At the r²SCAN+SOC level, the (100) facet of LaZnSi (I4̄m2) (4.2 Å thin film) shows a VBM depth below vacuum of 2.88 eV.
At the r²SCAN+SOC level, VIr₂Zn (P4/mmm) shows a density of states within about 0.4 eV of the Fermi energy of 0.715 states/eV per atom.
According to GGA-PBEsol, a (001) film of Y6Ru5Ag (about 7 Å thick ({110} on the underlying cubic axes), with Fe for the outermost Ru) has a work function Φ of 3.57 eV.
At the r²SCAN+D3(BJ) level, a neutral vacant Sc site (Vac_{Sc}) (6-fold site) in Sc₂ZnO₄ (R3m) (28-atom simulation cell, with respect to the elemental phases) shows an E_f of 13.77 eV.